Simulation summary

vdW-DF2 predicts that TaF5 adsorbed on bare Ru(0001) (coverage 0.99 per nm², intact) has a shortest bond length between an Ta atom of the adsorbate and an Ru atom of the surface of 2.93 Å.